Calculated properties

cubic Mn3LiTe4 (Pm-3m) was studied in r²SCAN, where its D_calc equals 5.85 g/cm³, its energy relative to the most stable decomposition products equals 88 meV atom⁻¹, its cohesive energy per atom equals 3.13 eV per atom and its N(EF) equals 0.22 per eV per atom.
Within r²SCAN+rVV10, cubic Mn3CdCu2O8 (P4332) is found to have a shear modulus of elasticity of 61 GPa and an E of 163 GPa.
monoclinic AgRuCoScSr (P21/m) was studied in r²SCAN (remark: the magnetic order is undecided), where its highest magnetic moment on any atom equals 1.76 μ_B, its magnetisation μ0M equals 0.16 T, its absolute DOS spin polarization at EF equals 22 % and its FM stabilisation energy against the most favourable competing order equals 0.0 meV per magnetic atom.
Within r²SCAN, monoclinic V2InO6 (P21/m) is found to have a net magnetic moment μ of 0.1 μB per atom.
Within r²SCAN+rVV10, Na2HgZnAs2 (P21/m) is found to have a net magnetic moment μ of 0.0 μB per atom.
cubic TaAg2SbO6 (P23) was studied in r²SCAN+rVV10, where its net magnetic moment μ equals 0.0 μB per atom.
MnVF7 (C2/m) was studied in a test of r²SCAN+U's magnetic order (no splitting calculated) (remark: not an altermagnet), where its average altermagnetic spin splitting (HSE06) equals 0.000 eV.
Within spin-polarised G0W0@r²SCAN, ilmenite-type NiMnO3 (R-3) (start: r²SCAN) is found to have an E(lowest empty d) − E_CBM (G0W0, r2SCAN starting point) of 0.00 eV.